Calculated properties

ordered Zn0.625Hg0.375S (space group P3m1), on the lattice of Cd5Hg3S8
functional: DFT-HSE06
theoretical direct band gap: 1.138 eV

InAl3N2As2 (space group Cm)
functional: DFT-r2SCAN
near-Fermi-level density of states (DOS, window half-width ≈ 0.2 eV): 0.088 states/eV per atom

Sc4As3S (space group Cmmm), +2% biaxial strain in the (001) plane
functional: DFT-PBEsol
near-Fermi-level density of states (DOS, window half-width ≈ 0.2 eV): 0.243 states/eV per atom
E_strain: 9.019 meV per atom
mean biaxial stress (tension positive): 3.640 GPa

ScCu2AlO4 (space group P-3m1)
functional: DFT-PBEsol
volume: 11.2 Å³/atom